DFT results

surface reaction MoCl5_ads → MoCl4_ads + Cl_ads on Mo(110) with 10.7 × 10¹⁴ cm⁻² of preadsorbed H, supercell area of 1.12 nm²; rev-vdW-DF2 (remark: this method missed its lab check on clean surfaces' barriers; the layer rearranges into a higher form than its reference, and a lower one may exist; an adsorbed state may be short-lived; it may split as it lands; a ligand has nearly left the adsorbed molecule; the saddle has no imaginary mode on a rigid slab); activation barrier from the adsorbed reactant 0.03 eV
the reaction RuOF4* → RuF4* + O* on Ru(0001); RPBE//rev-vdW-DF2 (remark: the saddle has no imaginary mode on a rigid slab); activation barrier from the adsorbed reactant 0.04 eV; energy of the transition state relative to the gas-phase reactant -2.94 eV
reaction Ti(N(CH3)2)2Cl2* → Ti(CH3NCH2)(N(CH3)2)Cl2* + H* on Al-terminated Al3Ti(110); RPBE//rev-vdW-DF2; activation barrier from the adsorbed reactant 1.71 eV; energy of the transition state relative to the gas-phase reactant 1.54 eV
MoO2(NH2)Cl2* dissociation to MoO2(NH)Cl2* and H* on the Mo/N termination of β-Mo2N(001); rev-vdW-DF2 (remark: this method missed its lab check); activation barrier from the adsorbed reactant 1.63 eV
reaction AlH3(N(CH3)3)* → AlH2(N(CH3)3)* + H* on Al-terminated RuAl(100) precovered with 2.5 acac per nm², 1.61 nm² cell, acac: acetylacetonate; r2SCAN+rVV10//rev-vdW-DF2 (remark: the same calculation in rev-vdW-DF2 missed its lab check on clean surfaces' barriers); activation barrier from the adsorbed reactant 0.98 eV; energy of the transition state relative to the gas-phase reactant -1.17 eV
reaction (MeCp)* → cyclo[C(CH2)CHCHCHCH]* + H* on Ir(111); optB88-vdW//rev-vdW-DF2 (remark: the same calculation in rev-vdW-DF2 missed its lab check); activation barrier from the adsorbed reactant 0.61 eV
NH2(ads) → NH(ads) + H(ads) on Si-terminated PtSi(011) (axes b < a < c); rev-vdW-DF2 (remark: this method missed its lab check); activation barrier from the adsorbed reactant 1.89 eV
reaction Zr(N(CH3)2)4* → Zr(N(CH3)2)3* + N(CH3)2* on Si-terminated ZrSi2(021) (axes c < a < b); RPBE//rev-vdW-DF2 (remark: the reactant is unbound in this method, so this means little); activation barrier from the adsorbed reactant 0.17 eV